Simulation summary

Li3CeSb2 (P-3m1) by DFT (r2SCAN) -> E_f -1.0 eV per atom
Ac2NiMnO6 (Fm-3m) by PBE+U -> E_f -2.7 eV per atom
BaCu3AsS (P3m1) by DFT (r2SCAN) -> E_f -0.7 eV per atom
PbGd2Se4 (I-42d) by DFT (r2SCAN) -> E_f -1.7 eV per atom